Computed values

[r2SCAN meta-GGA] Sc₂ZrO₅ [Cmcm, orthorhombic]: ρ = 4.01 g/cm^3, energy relative to competing phases = 20 meV per atom, cohesive energy = 7.29 eV per atom
[r2SCAN meta-GGA] ErNi2Si2 [I4/mmm]: ρ = 7.80 g/cm^3, energy relative to competing phases = -58 meV per atom, N(EF) = 0.60 per eV per atom
[r2SCAN meta-GGA] CdBeS₂ [Pna2₁, orthorhombic]: ρ = 4.03 g/cm^3, energy relative to competing phases = 31 meV per atom, cohesive energy = 3.68 eV per atom
[r2SCAN+rVV10] In₂BiP [I4̄2d, tetragonal]: ρ = 6.29 g/cm^3, cohesive energy = 3.01 eV per atom, N(EF) = 0.00 per eV per atom
[r2SCAN meta-GGA] Sc₂BiO [P4/nmm, tetragonal]: ρ = 6.97 g/cm^3, energy relative to competing phases = 52 meV per atom, cohesive energy = 5.30 eV per atom, N(EF) = 0.46 per eV per atom
[r2SCAN meta-GGA] rock salt scandium monoarsenide: ρ = 4.85 g/cm^3, energy relative to competing phases = -408 meV per atom, cohesive energy = 5.04 eV per atom, N(EF) = 0.11 per eV per atom [measured: cohesive energy = 4.92 eV per atom (six-coordinate structure)]
[r2SCAN meta-GGA] ordered Hf₀.₅Zr₀.₅C [P4/mmm, tetragonal]: ρ = 9.54 g/cm^3, energy relative to competing phases = 5 meV per atom, cohesive energy = 7.88 eV per atom, N(EF) = 0.12 per eV per atom
[r2SCAN meta-GGA] CoNi₄H [P2/m, monoclinic]: ρ = 8.91 g/cm^3, energy relative to competing phases = 40 meV per atom, cohesive energy = 4.25 eV per atom, N(EF) = 0.89 per eV per atom
[r2SCAN meta-GGA] CrAl₃ [Pm3̄m, cubic]: ρ = 3.74 g/cm^3, energy relative to competing phases = 35 meV per atom, cohesive energy = 3.73 eV per atom, N(EF) = 0.31 per eV per atom
[r2SCAN meta-GGA] wittichenite-type Cu₃SbS₃: ρ = 5.06 g/cm^3, energy relative to competing phases = 39 meV per atom, cohesive energy = 3.57 eV per atom [measured: Cu3SbS3 (skinnerite, monoclinic, P21/c): density = 5.07 g/cm³ (single crystal)]
[r2SCAN meta-GGA] SrIrIn₅ [P4/mmm, tetragonal]: ρ = 8.28 g/cm^3, energy relative to competing phases = 27 meV per atom, cohesive energy = 3.38 eV per atom, N(EF) = 0.30 per eV per atom
[r2SCAN meta-GGA] SrPbGeO5 [P-1]: ρ = 6.47 g/cm^3, energy relative to competing phases = -15 meV per atom, cohesive energy = 4.79 eV per atom
[rev-vdW-DF2] Bi₄SeS₂ [R3̄m, rhombohedral]: ρ = 7.97 g/cm^3, energy relative to competing phases = 33 meV per atom, N(EF) = 0.15 per eV per atom
[r2SCAN+U] LiNiTiO₄ [C2/c, monoclinic]: ρ = 4.19 g/cm^3, energy relative to competing phases = 44 meV per atom
[r2SCAN meta-GGA] Pr₂Ni₂In [P4/mbm, tetragonal]: ρ = 7.78 g/cm^3, energy relative to competing phases = 24 meV per atom, N(EF) = 0.65 per eV per atom
[r2SCAN meta-GGA] FeCo₄Al₅ [P4/mmm, tetragonal]: ρ = 6.10 g/cm^3, energy relative to competing phases = 7 meV per atom, cohesive energy = 4.62 eV per atom, N(EF) = 0.20 per eV per atom
[r2SCAN meta-GGA] CoZnGa [Pmmm, orthorhombic]: ρ = 7.31 g/cm^3, energy relative to competing phases = 0 meV per atom, cohesive energy = 3.16 eV per atom, N(EF) = 0.25 per eV per atom
[r2SCAN meta-GGA] Fe₅Ga₃ [Cmmm, orthorhombic]: ρ = 7.98 g/cm^3, energy relative to competing phases = 27 meV per atom, cohesive energy = 4.07 eV per atom, N(EF) = 0.36 per eV per atom
[r2SCAN+rVV10] Ag2Al2Te3Se [C2]: ρ = 5.30 g/cm^3, energy relative to competing phases = 15 meV per atom, cohesive energy = 3.47 eV per atom
[r2SCAN+rVV10] Ca4ZnSe5 [R3m]: ρ = 3.21 g/cm^3, energy relative to competing phases = 345 meV per atom, cohesive energy = 4.10 eV per atom
[r2SCAN meta-GGA] BaCuTe₂ [P4/nmm, tetragonal]: ρ = 6.09 g/cm^3, energy relative to competing phases = 28 meV per atom, cohesive energy = 3.70 eV per atom, N(EF) = 0.19 per eV per atom
[r2SCAN meta-GGA] Ga2ZrO5 [Pnma]: ρ = 5.96 g/cm^3, energy relative to competing phases = 91 meV per atom, cohesive energy = 5.81 eV per atom
[r2SCAN meta-GGA] ScMgIn [P6₃/mmc, hexagonal]: ρ = 4.62 g/cm^3, energy relative to competing phases = -2 meV per atom, cohesive energy = 3.10 eV per atom, N(EF) = 0.20 per eV per atom
[r2SCAN+U] Ga₄V₂O₉ [C2/m, monoclinic]: ρ = 5.40 g/cm^3, energy relative to competing phases = 5 meV per atom